{"compound": "Bi₄SbAs₃Se₆Te₆", "space_group": "Pm, No. 6", "method": "HSE06+D3(BJ)", "remark": "doubtful: it includes the strain energy of another functional's geometry", "mixing energy relative to Bi₂Sb₂Se₃Te₃ and Bi₂As₂Se₃Te₃ in the Cm structure [meV per atom]": 2.104}